Simulation summary

Compound	Symmetry	System	Functional	Calculated energy band gap [eV]	measured
InN4ScY2	Cmmm	biaxial ε_∥ = -2.4%, (001) plane	TM	0.81	-
BrCsI3OTa	P1	-	LDA	0.86	-
zinc(II) selenide	R3m	-	PBEsol0	2.98	ZnSe (sphalerite, F-43m): band gap 2.58 eV (at Γ)
PtSi2	Fm-3m	-	SCAN	0.00	-
Ba4ISbTe2	I4/mmm	-	DD-r²SCANH	1.63	-
As2BaGeO8	C2/m	biaxial ε_∥ = +1%, (001) plane	PBEsol	2.92	-
Al2As3Ga4Sb3	P-4m2	-	TASK	1.08	-
Ag2Cl6GePb	R3	-	B3PW91	4.61	-
Co6NbTa	P4/mmm	-	HSE12s+SOC	0.00	-
Mg6InSn	P-6m2	-	r²SCAN+D3(BJ)	0.00	-
LiTe2V	P63/mmc	biaxial ε_∥ = -1%, (0001) plane	LDA	0.44	-
Br4CaI2Th	C2	-	DD-r²SCANH+SOC	5.23	-
half-Heusler ScPtSb	F-43m	-	r²SCANh	1.11	-
HfI6V	C2/m	+1.5% biaxial (0001) strain at constant perpendicular cell length	PBEsol+DMFT	1.44	-
C2Si3Sn5	R3m	-	HSE06	0.00	-
InAsO4	Cmcm	on the lattice of InVO4	HSE06	3.21	-